## melt-quenched amorphous InGaZnO4 (quench rate 3 K/ps), H atom (neighbours Ga at 1.72 Å (which has 3 O), In at 1.91 Å (4 O); nearest O at 2.51 and 2.55 Å; H at 2.27 Å) at an O vacancy holding two H (charge 0; as two H on metals; the missing O was bonded to 2 In, 1 Ga and 1 Zn; nearest metals Ga at 1.7 Å, Zn at 2.0 Å, In at 2.2 Å, In at 2.6 Å and Zn at 3.3 Å)
r²SCAN results
remark: such values missed their lab check, which had only other elements; a learned potential made the glass
²H NMR quadrupolar coupling parameter C_Q: 0.051 MHz
quadrupolar asymmetry parameter ηQ: 0.52

## non-ferroelectric orthorhombic HfO2 with Pbcn symmetry, epitaxially strained to the (001) plane of the polar phase at -1% biaxial strain, in its own lowest-energy orientation
r²SCAN+rVV10 results
remark: not checked against measurements
shortest lattice parameter of the pseudocubic cell: 4.968 angstrom
length of the middle pseudocubic axis: 5.179 angstrom
longest pseudocubic axis: 5.670 angstrom

## 4H-SiC (P63mc) with Ga on 2.08% of the C sites (1.0×10²¹ cm⁻³), periodic array of neutral dopants, site beside 4 Si (hexagonal), at the undoped r2SCAN lattice, site symmetry 3m, no spin-orbit coupling
r²SCAN results
remark: not checked against measurements; another form is close in energy, and other methods may prefer it; the valence band edge is ill-defined
computed mean energy of the lowest minority-spin impurity band in the gap (above the valence band edge): 0.70 eV
computed bottom of the lowest minority-spin impurity band in the gap (above the valence band edge): 0.68 eV
computed top of the lowest minority-spin impurity band in the gap (above the valence band edge): 0.72 eV
degree of occupation of the lowest minority-spin impurity band in the forbidden gap: 100 %
share on Ga of the lowest minority-spin impurity band in the gap: 30 %
contribution from atoms neighbouring the Ga impurity to the lowest-lying minority-spin defect band in the gap: 25 %

## ZnTe (F-43m), O on Te's site
r²SCAN+rVV10 results
QTAIM charge of the O atom with the defect in the 0 charge state: -1.25 e
QTAIM charge of the O atom with the defect in the -1 charge state: -1.27 e
QTAIM charge of the O atom with the defect in the -2 charge state: -1.27 e

## gas-phase dissociative electron attachment e⁻ + RuCpMe → RuMe + Cp⁻
PBE0-D3(BJ)//ωB97X-D3(BJ) results
remark: not checked against measurements
0 K thermochemical threshold energy: 2.00 eV

## a bilayer of H-MoSTe (S-Mo-Te from the bottom) on MoSe2 in AbA CbC stacking, sites lettered from the bottom, anions in capitals, strained to a common lattice
HSE06-D3(BJ) on r²SCAN+rVV10 geometries results
remark: not checked against measurements; sensitive to the layer spacing, which this method didn't relax
ΔE_tot w.r.t. AbA BaB stacking: 5.03 meV per unit cell

## oxygen vacancy (V_O) close to the interface between amorphous SiO2 and amorphous InGaZnO4, 3.1 Å into the amorphous InGaZnO4 from interface 2, total charge 0, reaction: the O vacancy + H2 → 2 H on its cations
r²SCAN+rVV10 results
remark: one path at one site in one model; an end point may not be fully relaxed; the path dips below its start; the path dips below its end; the reactants have a lower arrangement; not checked against measurements
reaction energy, ΔE: -0.89 eV

## the reaction CCCHCHCHCC* + O* → CCCHCCHCC* + OH* on Ru(10-15)
harmonic transition-state theory on r²SCAN+rVV10//rev-vdW-DF2 results
remark: the same calculation in rev-vdW-DF2 missed its lab check on barriers
log10(kf/s⁻¹) at 200 °C, per site at unit coverages: -0.6
log10(kf/s⁻¹) at 300 °C, per site at unit coverages: 1.8
log10(kf/s⁻¹) at 400 °C, per site at unit coverages: 3.6
log10 of the reverse reaction rate per site in s⁻¹ at unit coverages and 300 °C: 2.4

## Si(100)-(2×1) with coadsorbed NH2 and H (one pair per dimer, all NH2 along one edge of the dimer row), band of the rock of CH3 bonded to Si (the highest in wavenumber of 3 such; 3 modes per cell) at the reacting site after the step N-H* + SiMe3(NMe2) → N-SiMe3* + HNMe2, simulation cell of 1.2 nm²
rev-vdW-DF2 results
remark: the product may have lower forms
intensity-weighted ⟨ν̃_harm⟩: 830 cm⁻¹

## W(110) (clean surface), reaction Ru(C6H6)(chd) → C12H13Ru* + H* (by C-H scission; Ru(C6H6)(chd) = (benzene)(1,3-cyclohexadiene)ruthenium), supercell area of 1.13 nm²
optB88-vdW//r²SCAN+rVV10 results
remark: not checked against measurements
reaction energy from the separated reactants to the adsorbed products, with the surface annealed: -4.71 eV

## adsorbed C atoms on the Ni-terminated δ-Ni2Si(100) facet (b < a < c setting), A = 1.05 nm²
r²SCAN+rVV10//rev-vdW-DF2 results
remark: not checked against measurements; the surface itself rearranges; may be far too high, as forms that rebuild the surface were set aside
adsorbate formation energy averaged over the layer, 7.6 nm⁻², with chemical potentials set by CH4(g) and H2(g): 2.94 eV

## a-SiO2 slab with 4.1 surface OH per nm², WF6 adsorbed on a full inhibitor layer of bis(dimethylamino)dimethylsilane (bound by SiMe2(NMe2)2 + H* → SiC4H12N* + C2H7N; 2.1 per nm²), less one molecule per cell,, supercell area of 1.45 nm²
r²SCAN+rVV10 results
remark: not checked against measurements; one patch of a glass that a learned potential made; the reference layer relaxed to a lower form; the slab has a lower form
energy change on adsorption of the intact molecule (negative if bound): -0.45 eV

## ligand-exchange pathway from Zn(C2H5)2 + AlH3 to ZnH(C2H5) + AlH2(C2H5) in the gas phase
PW6B95-D3(BJ)//ωB97X-D3(BJ) results
remark: not checked against measurements
ΔrH(298 K): -19.1 kJ mol⁻¹

## neutral Al atom interacting with a neutral Ca atom in vacuum, lowest-energy electronic solution found
scalar-relativistic r²SCAN results
ΔE from the lowest to the next-lowest electronic configuration found at R = 0.15 Å: 0.59 eV
ΔE from the lowest to the next-lowest electronic configuration found at R = 0.2 Å: 0.52 eV
ΔE from the lowest to the next-lowest electronic configuration found at R = 0.25 Å: 0.37 eV
ΔE from the lowest to the next-lowest electronic configuration found at R = 0.3 Å: 0.14 eV
ΔE from the lowest to the next-lowest electronic configuration found at R = 0.35 Å: 0.37 eV
ΔE from the lowest to the next-lowest electronic configuration found at R = 0.45 Å: 0.40 eV

## HfBr4/a-Al2O3 with 7.2 surface OH groups per nm², molecular adsorption, coverage 0.90 nm⁻²
rev-vdW-DF2//r²SCAN+rVV10 results
remark: not checked against measurements; one small patch, and a learned potential made the glass; the surface is metastable, as it has a lower form; a bond of the surface opens
binding energy to the surface (negative if bound): -2.01 eV

## chlorine transfer from adsorbed SiBrCl to the Si-terminated (10-11) surface of hexagonal MoSi2 to form adsorbed SiBr
harmonic transition-state theory on r²SCAN+rVV10//rev-vdW-DF2 results
remark: the same calculation in rev-vdW-DF2 missed its lab check on barriers
log₁₀ of the forward rate constant kf (s⁻¹) at 200 °C: 9.1
log₁₀ of the forward rate constant kf (s⁻¹) at 300 °C: 9.7
log₁₀ of the forward rate constant kf (s⁻¹) at 400 °C: 10.0
log10 of the reverse reaction rate per site in s⁻¹ at unit coverages and 300 °C: 4.6